First-principles data

HSE06+SOC gives electron transport in Ag2HgSiS4 [Pmn21] a Seebeck coefficient at 600 K and a carrier concentration of 1e+18 cm⁻³ of -394 μV K⁻¹, a Seebeck coefficient at 600 K and a carrier concentration of 1e+19 cm⁻³ of -205 μV K⁻¹ and a Seebeck coefficient at 600 K and a carrier concentration of 1e+20 cm⁻³ of -69 μV K⁻¹.
HSE06+SOC predicts that valence-band holes in NbSiAs [P4/nmm] has a Seebeck coefficient at 600 K and a carrier concentration of 1e+18 cm⁻³ of -10 μV K⁻¹, a Seebeck coefficient at 600 K and a carrier concentration of 1e+19 cm⁻³ of -9 μV K⁻¹, a Seebeck coefficient at 600 K and a carrier concentration of 1e+20 cm⁻³ of -5 μV K⁻¹ and a Seebeck coefficient at 600 K and a carrier concentration of 1e+21 cm⁻³ of 15 μV K⁻¹.
HSE06+SOC predicts that electron transport in ZrPN3 [C2/c] has a Seebeck coefficient at 600 K and a carrier concentration of 1e+18 cm⁻³ of -668 μV K⁻¹, a Seebeck coefficient at 600 K and a carrier concentration of 1e+19 cm⁻³ of -470 μV K⁻¹, a Seebeck coefficient at 600 K and a carrier concentration of 1e+20 cm⁻³ of -274 μV K⁻¹ and a Seebeck coefficient at 600 K and a carrier concentration of 1e+21 cm⁻³ of -89 μV K⁻¹.
r²SCAN+SOC gives valence-band holes in Mg2SiO4 [Cmc21] a Seebeck coefficient at 600 K and a carrier concentration of 1e+18 cm⁻³ of 798 μV K⁻¹, a Seebeck coefficient at 600 K and a carrier concentration of 1e+19 cm⁻³ of 600 μV K⁻¹, a Seebeck coefficient at 600 K and a carrier concentration of 1e+20 cm⁻³ of 402 μV K⁻¹ and a Seebeck coefficient at 600 K and a carrier concentration of 1e+21 cm⁻³ of 208 μV K⁻¹.
HSE06+SOC predicts that electrons in BaCa2Si3O9 [P-1] has a Seebeck coefficient at 600 K and a carrier concentration of 1e+18 cm⁻³ of -479 μV K⁻¹, a Seebeck coefficient at 600 K and a carrier concentration of 1e+19 cm⁻³ of -284 μV K⁻¹ and a Seebeck coefficient at 600 K and a carrier concentration of 1e+20 cm⁻³ of -113 μV K⁻¹.
r²SCAN+SOC predicts that electron transport in Ca6Si2O [Fm-3m] (remark: The undoped crystal's own electrons and holes change the coefficient by 10 μV/K or more up to 10¹⁸ per cm³ at 600 K and up to 10¹⁹ at 900 K, and the second set's often at heavier doping and lower temperature too. Those values hang on the gap, and on giving electrons and holes the same relaxation time. r2SCAN usually makes a gap too narrow. HSE06 gives these bands a gap of 0.73 eV) has a Seebeck coefficient at 600 K and a carrier concentration of 1e+18 cm⁻³ of -328 μV K⁻¹, a Seebeck coefficient at 600 K and a carrier concentration of 1e+19 cm⁻³ of -262 μV K⁻¹, a Seebeck coefficient at 600 K and a carrier concentration of 1e+20 cm⁻³ of -109 μV K⁻¹ and a Seebeck coefficient at 600 K and a carrier concentration of 1e+21 cm⁻³ of -54 μV K⁻¹.
r²SCAN+SOC gives valence-band holes in K2ZnSi2O6 [C2221] (remark: The holes are so heavy that they may hop rather than move in bands, which the calculation assumes) a Seebeck coefficient at 600 K and a carrier concentration of 1e+18 cm⁻³ of 818 μV K⁻¹, a Seebeck coefficient at 600 K and a carrier concentration of 1e+19 cm⁻³ of 619 μV K⁻¹, a Seebeck coefficient at 600 K and a carrier concentration of 1e+20 cm⁻³ of 421 μV K⁻¹ and a Seebeck coefficient at 600 K and a carrier concentration of 1e+21 cm⁻³ of 225 μV K⁻¹.
r²SCAN+SOC gives valence-band holes in X1 phase Y2SiO5 a Seebeck coefficient at 600 K and a carrier concentration of 1e+18 cm⁻³ of 755 μV K⁻¹, a Seebeck coefficient at 600 K and a carrier concentration of 1e+19 cm⁻³ of 557 μV K⁻¹, a Seebeck coefficient at 600 K and a carrier concentration of 1e+20 cm⁻³ of 358 μV K⁻¹ and a Seebeck coefficient at 600 K and a carrier concentration of 1e+21 cm⁻³ of 157 μV K⁻¹.
r²SCAN+SOC predicts that holes in cubic La2O3 [Ia-3] has a Seebeck coefficient at 600 K and a carrier concentration of 1e+18 cm⁻³ of 734 μV K⁻¹, a Seebeck coefficient at 600 K and a carrier concentration of 1e+19 cm⁻³ of 536 μV K⁻¹, a Seebeck coefficient at 600 K and a carrier concentration of 1e+20 cm⁻³ of 340 μV K⁻¹ and a Seebeck coefficient at 600 K and a carrier concentration of 1e+21 cm⁻³ of 158 μV K⁻¹.
r²SCAN+SOC gives electron transport in scandium hafnium sulfide (Sc2HfS5) [Cmcm] a Seebeck coefficient at 600 K and a carrier concentration of 1e+18 cm⁻³ of -670 μV K⁻¹, a Seebeck coefficient at 600 K and a carrier concentration of 1e+19 cm⁻³ of -473 μV K⁻¹, a Seebeck coefficient at 600 K and a carrier concentration of 1e+20 cm⁻³ of -283 μV K⁻¹ and a Seebeck coefficient at 600 K and a carrier concentration of 1e+21 cm⁻³ of -135 μV K⁻¹.
r²SCAN+SOC gives holes in Ga3AlO6 [P-1] a Seebeck coefficient at 600 K and a carrier concentration of 1e+18 cm⁻³ of 807 μV K⁻¹, a Seebeck coefficient at 600 K and a carrier concentration of 1e+19 cm⁻³ of 609 μV K⁻¹, a Seebeck coefficient at 600 K and a carrier concentration of 1e+20 cm⁻³ of 410 μV K⁻¹ and a Seebeck coefficient at 600 K and a carrier concentration of 1e+21 cm⁻³ of 213 μV K⁻¹.
r²SCAN+SOC predicts that valence-band holes in MgTi2O2(PO4)2 [P21/c] has a Seebeck coefficient at 600 K and a carrier concentration of 1e+18 cm⁻³ of 799 μV K⁻¹, a Seebeck coefficient at 600 K and a carrier concentration of 1e+19 cm⁻³ of 600 μV K⁻¹, a Seebeck coefficient at 600 K and a carrier concentration of 1e+20 cm⁻³ of 402 μV K⁻¹ and a Seebeck coefficient at 600 K and a carrier concentration of 1e+21 cm⁻³ of 205 μV K⁻¹.
r²SCAN+SOC predicts that holes in La2GaN3 [C2/c] has a Seebeck coefficient at 600 K and a carrier concentration of 1e+18 cm⁻³ of 709 μV K⁻¹, a Seebeck coefficient at 600 K and a carrier concentration of 1e+19 cm⁻³ of 511 μV K⁻¹, a Seebeck coefficient at 600 K and a carrier concentration of 1e+20 cm⁻³ of 316 μV K⁻¹ and a Seebeck coefficient at 600 K and a carrier concentration of 1e+21 cm⁻³ of 141 μV K⁻¹.
HSE06+SOC predicts that electron transport in Ag2CdSnSe3S [Cm] has a Seebeck coefficient at 600 K and a carrier concentration of 1e+18 cm⁻³ of -313 μV K⁻¹, a Seebeck coefficient at 600 K and a carrier concentration of 1e+19 cm⁻³ of -140 μV K⁻¹ and a Seebeck coefficient at 600 K and a carrier concentration of 1e+20 cm⁻³ of -46 μV K⁻¹.
HSE06+SOC gives valence-band holes in KYSiS4 [P21] a Seebeck coefficient at 600 K and a carrier concentration of 1e+18 cm⁻³ of 732 μV K⁻¹, a Seebeck coefficient at 600 K and a carrier concentration of 1e+19 cm⁻³ of 534 μV K⁻¹, a Seebeck coefficient at 600 K and a carrier concentration of 1e+20 cm⁻³ of 336 μV K⁻¹ and a Seebeck coefficient at 600 K and a carrier concentration of 1e+21 cm⁻³ of 145 μV K⁻¹.
HSE06+SOC predicts that electron transport in calcium tantalum oxide (Ca5Ta4O15) [P-3m1] has a Seebeck coefficient at 600 K and a carrier concentration of 1e+18 cm⁻³ of -659 μV K⁻¹, a Seebeck coefficient at 600 K and a carrier concentration of 1e+19 cm⁻³ of -462 μV K⁻¹, a Seebeck coefficient at 600 K and a carrier concentration of 1e+20 cm⁻³ of -276 μV K⁻¹ and a Seebeck coefficient at 600 K and a carrier concentration of 1e+21 cm⁻³ of -124 μV K⁻¹.
HSE06+SOC predicts that electrons in Li2PbO3 [C2/c] has a Seebeck coefficient at 600 K and a carrier concentration of 1e+18 cm⁻³ of -468 μV K⁻¹, a Seebeck coefficient at 600 K and a carrier concentration of 1e+19 cm⁻³ of -274 μV K⁻¹ and a Seebeck coefficient at 600 K and a carrier concentration of 1e+20 cm⁻³ of -108 μV K⁻¹.
r²SCAN+SOC predicts that electrons in Ba3Sn2O7 [I4/mmm] has a Seebeck coefficient at 600 K and a carrier concentration of 1e+18 cm⁻³ of -468 μV K⁻¹, a Seebeck coefficient at 600 K and a carrier concentration of 1e+19 cm⁻³ of -274 μV K⁻¹ and a Seebeck coefficient at 600 K and a carrier concentration of 1e+20 cm⁻³ of -111 μV K⁻¹.
HSE06+SOC predicts that electron transport in Sr2NCl [R-3m] has a Seebeck coefficient at 600 K and a carrier concentration of 1e+18 cm⁻³ of -619 μV K⁻¹, a Seebeck coefficient at 600 K and a carrier concentration of 1e+19 cm⁻³ of -421 μV K⁻¹, a Seebeck coefficient at 600 K and a carrier concentration of 1e+20 cm⁻³ of -230 μV K⁻¹ and a Seebeck coefficient at 600 K and a carrier concentration of 1e+21 cm⁻³ of -82 μV K⁻¹.
r²SCAN+SOC predicts that electron transport in fresnoite-type Ba2TiGe2O8 [P4bm] has a Seebeck coefficient at 600 K and a carrier concentration of 1e+18 cm⁻³ of -761 μV K⁻¹, a Seebeck coefficient at 600 K and a carrier concentration of 1e+19 cm⁻³ of -563 μV K⁻¹, a Seebeck coefficient at 600 K and a carrier concentration of 1e+20 cm⁻³ of -365 μV K⁻¹ and a Seebeck coefficient at 600 K and a carrier concentration of 1e+21 cm⁻³ of -169 μV K⁻¹.
HSE06+SOC gives holes in LiInGeO4 [Pnma] a Seebeck coefficient at 600 K and a carrier concentration of 1e+18 cm⁻³ of 771 μV K⁻¹, a Seebeck coefficient at 600 K and a carrier concentration of 1e+19 cm⁻³ of 572 μV K⁻¹, a Seebeck coefficient at 600 K and a carrier concentration of 1e+20 cm⁻³ of 375 μV K⁻¹ and a Seebeck coefficient at 600 K and a carrier concentration of 1e+21 cm⁻³ of 190 μV K⁻¹.
HSE06+SOC predicts that electron transport in silver magnesium tin selenide (Ag2MgSnSe4) [I-42m] has a Seebeck coefficient at 600 K and a carrier concentration of 1e+18 cm⁻³ of -340 μV K⁻¹, a Seebeck coefficient at 600 K and a carrier concentration of 1e+19 cm⁻³ of -161 μV K⁻¹ and a Seebeck coefficient at 600 K and a carrier concentration of 1e+20 cm⁻³ of -54 μV K⁻¹.
HSE06+SOC gives electron transport in strontium oxide (SrO2) [C2/c] a Seebeck coefficient at 600 K and a carrier concentration of 1e+18 cm⁻³ of -658 μV K⁻¹, a Seebeck coefficient at 600 K and a carrier concentration of 1e+19 cm⁻³ of -460 μV K⁻¹, a Seebeck coefficient at 600 K and a carrier concentration of 1e+20 cm⁻³ of -264 μV K⁻¹ and a Seebeck coefficient at 600 K and a carrier concentration of 1e+21 cm⁻³ of -98 μV K⁻¹.
HSE06+SOC predicts that holes in Ba3SrTa2O9 [P63/mmc] has a Seebeck coefficient at 600 K and a carrier concentration of 1e+18 cm⁻³ of 727 μV K⁻¹, a Seebeck coefficient at 600 K and a carrier concentration of 1e+19 cm⁻³ of 528 μV K⁻¹, a Seebeck coefficient at 600 K and a carrier concentration of 1e+20 cm⁻³ of 331 μV K⁻¹ and a Seebeck coefficient at 600 K and a carrier concentration of 1e+21 cm⁻³ of 149 μV K⁻¹.